Q: What does TASK give for an O vacancy near the interface of HfO2 on GaN(0001) (0.8 Å into the amorphous HfO2 from interface 1, the Ga face, (0001), of GaN against HfO2, at a site bonded to 1 Ga + 2 Hf) (remark: one site in one model; a metastable level in HSE06; includes a wider rearrangement of the stack; not converged with the cell's size; a lower structure may be missing; the same calculation in HSE06 missed its lab check)?
A: The transition level above valence band of GaN (+2/+1) is 1.53 eV.